First-principles data

r2SCAN+rVV10 with HSE06 band edges predicts that Ca(111) in contact with YOF(0001) has an electron Schottky barrier of 1.23 eV.